We ran hybrid DFT (HSE06) on tetragonal Fr2AsOCl4F in I4mm (uniaxial strain ∥ [001]: -2.4%) and found that its computed minimum direct band gap is 3.571 eV.

We ran LDA+U on monoclinic Mg3ZnSe2Te2 in C2 and found that its conduction-band effective mass is 0.15 m₀.

When MgCrO4 in Cmcm is calculated with sX-LDA, the computed energy band gap is 3.6 eV.

We ran SCAN+rVV10 on ZnLaAg2 in R-3m (on the lattice of MgLaAg2) and found that its DOS within ~0.2 eV of E_F is 0.717 states/eV per atom and its mean magnitude of the group velocity on the Fermi surface is 5.140 10⁵ m/s.